- trigonal ordered NbWS$_{3.5}$Se$_{0.5}$ [P3m1], +5.4% shear deformation between [1$\bar{1}$00] and [0001]: GFN1-xTB (tight binding) D(E) averaged from about 0.4 eV below to about 0.4 eV above E$_{F}$ 0.549 states/eV per atom
- RhCoAl2 [Pm-3m]: TASK D(E) averaged from about 0.4 eV below to about 0.4 eV above E$_{F}$ 0.257 states/eV per atom, near-E$_{F}$ spin polarization 39.41 %, maximum site-projected spin moment 0.602 μ_B
- cubic Cu1 Fe5 Se8 [F$\bar{4}$3m]: AM05 (remark: doubtful) D(E) averaged from about 0.4 eV below to about 0.4 eV above E$_{F}$ 0.755 states/eV per atom, near-E$_{F}$ spin polarization -31.04 %, maximum site-projected spin moment 0.985 μ_B
- orthorhombic ordered Sr$_{2}$Cu$_{3}$Al$_{0.5}$Ga$_{0.5}$ [Fmm2], cell parameters taken from Sr$_{4}$Au$_{6}$AlGa: LDA D(E) averaged from about 0.4 eV below to about 0.4 eV above E$_{F}$ 0.582 states/eV per atom
- orthorhombic Ni1 V11 [Immm]: r²SCAN+rVV10 D(E) averaged from about 0.4 eV below to about 0.4 eV above E$_{F}$ 1.169 states/eV per atom
- tetragonal Sn3 U1 [P4/mmm]: PBEsol D(E) averaged from about 0.4 eV below to about 0.4 eV above E$_{F}$ 1.616 states/eV per atom, maximum site-projected spin moment 1.850 μ_B
- Ir2CoPt [P4mm], spins parallel: LDA D(E) averaged from about 0.4 eV below to about 0.4 eV above E$_{F}$ 1.181 states/eV per atom, near-E$_{F}$ spin polarization -11.19 %, maximum site-projected spin moment 1.232 μ_B
- monoclinic Mo2 S8 Ta1 W1 [Cm], ε$_{biax}$ = -2.4% in the (100) plane: GFN1-xTB (tight binding) D(E) averaged from about 0.4 eV below to about 0.4 eV above E$_{F}$ 0.363 states/eV per atom, strain energy 13.25 meV atom⁻¹, avg. in-plane stress (+ = tension) -5.452 GPa
- hexagonal Fe3 S2 Sn1 [P6$_{3}$/mmc]: rVV10 D(E) averaged from about 0.4 eV below to about 0.4 eV above E$_{F}$ 0.843 states/eV per atom, near-E$_{F}$ spin polarization -48.77 %, maximum site-projected spin moment 2.811 μ_B, E$_{MCA}$ (positive: easy axis, negative: easy plane) -0.082 meV atom⁻¹, magneto-crystalline anisotropy energy (MAE) per volume (positive values favour an easy axis) -0.735 MJ/m³, orbital magnetic moment of the most magnetic element 0.069 μ_B
- Fe2PdPtTe8 [C2/m], -1% biaxial strain in the (001) plane: v2-sregTM D(E) averaged from about 0.4 eV below to about 0.4 eV above E$_{F}$ 0.539 states/eV per atom, near-E$_{F}$ spin polarization -30.11 %, maximum site-projected spin moment 1.073 μ_B
- tetragonal Co2 Fe5 Ni1 [P4/mmm]: PBEsol D(E) averaged from about 0.4 eV below to about 0.4 eV above E$_{F}$ 0.915 states/eV per atom, near-E$_{F}$ spin polarization -53.82 %, maximum site-projected spin moment 2.654 μ_B, E − E(I4/mmm ordering) 0.597 meV atom⁻¹
- monoclinic Ca1 Cu4 Mg1 Sb4 Sr2 [C2/m]: PBEsol D(E) averaged from about 0.4 eV below to about 0.4 eV above E$_{F}$ 0.116 states/eV per atom
- monoclinic Np1 Si1 [P2$_{1}$/m]: PBEsol+SOC D(E) averaged from about 0.4 eV below to about 0.4 eV above E$_{F}$ 2.113 states/eV per atom, maximum site-projected spin moment 2.642 μ_B, maximum absolute site-resolved orbital moment m$_{orb}$ 1.693 μ_B
- Ti2Si2O7 [C2/m]: MVS D(E) averaged from about 0.4 eV below to about 0.4 eV above E$_{F}$ 0.367 states/eV per atom, near-E$_{F}$ spin polarization 94.12 %, maximum site-projected spin moment 0.865 μ_B
- trigonal ordered VReSe$_{2.5}$Te$_{1.5}$ [P3m1]: rev-vdW-DF2 D(E) averaged from about 0.4 eV below to about 0.4 eV above E$_{F}$ 0.702 states/eV per atom, near-E$_{F}$ spin polarization -11.16 %
- orthorhombic Ge1 Pt1 Si1 [Pnma], cell parameters taken from SiCoGe: r²SCAN D(E) averaged from about 0.4 eV below to about 0.4 eV above E$_{F}$ 0.191 states/eV per atom